First-principles data

When the gas-phase oxidative addition RhCp(CO) + SiH2Cl2 → RhH(SiHCl2)Cp(CO) is calculated with ωB97X-D3(BJ), the Rh Hirshfeld charge (first reactant) is 0.22 e, the R_Si–H (reacting bond in reactant 2) is 1.47 angstrom, the Si–H Mayer bond order in the second reactant (reacting bond) is 0.94 and the net atomic charge of Si in the second reactant from Hirshfeld analysis is 0.35 e.